DFT results

SbNbO4 (P-1), on the lattice of AsNbO4 by r2SCAN meta-GGA => mean nearest-neighbor separation 1.923 Å, ⟨d_NN⟩ (Sb site, 3-fold coordination) 2.068 Å
BaFe2TiO6 (R3, no. 146), using the BaFe2HfO6 cell parameters by DFT (PBEsol) => mean nearest-neighbor separation 2.012 Å, ⟨d_NN⟩ (Ti site, 6-fold coordination) 2.005 Å
TiGeSi (Fdd2, no. 43), +2.4% shear deformation between [100] and [001] by DFT-LDA => mean nearest-neighbor separation 2.545 Å, shortest center-to-vertex distance in the Ge coordination polyhedron 2.546 Å, longest Ge bond length in the first coordination shell 2.815 Å
NiSnO2Cl2, isolated sheet, ε_xx = +1.5%, other strain components zero, x ∥ shortest lattice vector by DFT-LDA => mean nearest-neighbor separation 2.153 Å, vertical distance between the top and bottom atoms 5.107 Å, shortest center-to-vertex distance in the O coordination polyhedron 2.010 Å, longest O bond length in the first coordination shell 2.214 Å
Pt4Ge3Si3 (P-6m2, no. 187), using the Pt4Sn3Si3 cell parameters by DFT (PBE) => mean nearest-neighbor separation 2.617 Å, Ge-site bond distance averaged over the first neighbor shell 2.694 Å
Zr5Al2C3 (R-3m, no. 166), -4.5% biaxial (0001) strain at constant perpendicular cell length by DFT (PBEsol) => mean nearest-neighbor separation 2.365 Å, shortest center-to-vertex distance in the Zr coordination polyhedron 2.189 Å, longest Zr bond length in the first coordination shell 2.301 Å
Cs2TaNbO6 (Pmm2), -3.6% biaxial strain in the (001) plane, other dimensions held by r2SCAN meta-GGA => mean nearest-neighbor separation 2.083 Å, shortest center-to-vertex distance in the Nb coordination polyhedron 1.785 Å, longest Nb bond length in the first coordination shell 1.940 Å
TiMo3N2 (Imm2, no. 44), +2% biaxial (001) strain at constant perpendicular cell length by DFT (PBE) => mean nearest-neighbor separation 2.085 Å, shortest center-to-vertex distance in the Mo coordination polyhedron 2.086 Å, longest Mo bond length in the first coordination shell 2.181 Å